Simulation summary

Formula	Space group	Case	Theory	Remark	Result	measured
trigonal Y<sub>3</sub>SbBi<sub>2</sub>	P-3m1, trigonal	-	HSE03+SOC	-	volume 31 Å³/atom	-
monoclinic ordered In<sub>0.25</sub>Ga<sub>0.75</sub>P	Pm, monoclinic	-	HSE06	-	volume 22 Å³/atom	-
trigonal MgHg<sub>5</sub>Se<sub>2</sub>Te<sub>4</sub>	P3m1, trigonal	-	vdW-DF-cx	doubtful: it includes the strain energy of another functional's geometry	formation energy per atom -0.2 eV/atom	-
monoclinic AuAg<sub>2</sub>NaS<sub>2</sub>	C2/m, monoclinic	-	AM05	-	calculated bandgap 1.7 eV	-
trigonal HgCd<sub>2</sub>S<sub>2</sub>Te	P3m1, trigonal	-	r2SCAN	-	formation energy per atom -0.5 eV/atom	-
KRb3Pt2H4	P-4m2	-	r2SCAN+D3(BJ)-ATM	-	volume 25 Å³/atom	-
orthorhombic Mn<sub>2</sub>Ba<sub>3</sub>O<sub>5</sub>	Immm, orthorhombic	lattice parameters set to Ba<sub>3</sub>Cu<sub>2</sub>O<sub>5</sub> values	HISS	-	density of states within about 0.2 eV of the Fermi energy 0.098 states/eV per atom; spin polarisation in the vicinity of the Fermi level -7.81 %; largest on-site spin moment 3.535 μ_B	-
MgZr4Cu	P4/mmm	-	EAM (force field)	-	volume 20 Å³/atom	-
orthorhombic BN	Fmm2, orthorhombic	2 GPa	rev-vdW-DF2	-	calculated bandgap 3.1 eV	BN (phase not stated) at ambient pressure: band gap = 6.4 eV (300 K, indirect)
rhombohedral La<sub>2</sub>Ge<sub>2</sub>Se	R-3m, rhombohedral	4 GPa	HSE06	-	density of states within about 0.2 eV of the Fermi energy 0.242 states/eV per atom	-
tetragonal ordered Hf<sub>0.5</sub>Zr<sub>0.5</sub>Mo	P4/mmm, tetragonal	-	HSE06	-	calculated bandgap 0.0 eV	-
cubic AlN	Fm-3m, cubic	-3% equibiaxial strain in (110)	B1WC	-	calculated bandgap 5.4 eV	unstrained AlN (adamantine, P63mc): band gap = 6.2 eV (300 K)